Simulation summary

compound  space group  functional  result
Ca₂Cu₄GeP₃  P4̄m2, #115  DFT (r2SCAN)  Ca 3d projected DOS at the Fermi level (states/eV per Ca atom) 0.16; Cu 3d projected DOS at the Fermi level (states/eV per Cu atom) 0.18; Ge 4s projected DOS at the Fermi level (states/eV per Ge atom) 0.11; Ge 4p projected DOS at the Fermi level (states/eV per Ge atom) 0.39; P 3p projected DOS at the Fermi level (states/eV per P atom) 0.42
MnPd₃Cu₄  I4/mmm, #139  DFT (r2SCAN)  plasma energy ħω_p 4.51 eV; root-mean-square Fermi velocity 4.91 ×10⁵ m/s; ρλ 14.0 ×10⁻¹⁶ Ω m²; smallest intraband plasma frequency 4.35 eV; maximum Drude plasma frequency 4.58 eV; ρλ along the most favorable axis 13.4 ×10⁻¹⁶ Ω m²